DFT (LDA) gives MgGeN₂ (magnesium germanium nitride) (R3m) an incompressibility of 149 GPa. r2SCAN+rVV10 gives WO3 (P4/nmm) an incompressibility of 180 GPa. In experiments on WO3 (P21/c), the bulk modulus is 27 GPa. DFT-PBEsol predicts that Fe₄Co₃Pd (Im3̄m) has an incompressibility of 212 GPa. DFT-PBEsol predicts that Li₃Sb (lithium antimonide) (Fm3̄m) (keeping the Li₃Bi lattice) has an incompressibility of 26 GPa. SevenNet-l3i5 (machine-learned potential) gives Sr₃AlNbO₇ (I4mm) an incompressibility of 108 GPa. r2SCAN+rVV10 predicts that diamond cubic Si (Fd-3m) has an incompressibility of 99 GPa. As measured, it has a bulk modulus of 100 GPa (single crystal, 298 K, from single-crystal elastic constants). revPBE+D3(BJ) gives ordered CdS₀.₅Se₀.₅ (P4̄m2) an incompressibility of 54 GPa. DFT-PBEsol predicts that SrSi₂ (strontium disilicide) (P6/mmm) has an incompressibility of 56 GPa. Measurements on SrSi2 (SrSi2 type, P4332) find a bulk modulus of 50.3 GPa. DFT (LDA) predicts that CsCl-type cesium iodide (Pm3̄m) has an incompressibility of 17 GPa. When CsI (Pm-3m) is measured, the bulk modulus is 12.5 GPa (piston volume). rev-vdW-DF2 gives 2H-tungsten ditelluride an incompressibility of 40 GPa. PET-OMAD-S (machine-learned potential) gives zinc-blende SiGe (F-43m) an incompressibility of 77 GPa. GFN1-xTB (tight binding) gives lonsdaleite (C) (P63/mmc) an incompressibility of 529 GPa. As measured, C (diamond, Fd-3m) has a bulk modulus of 442 GPa (isothermal).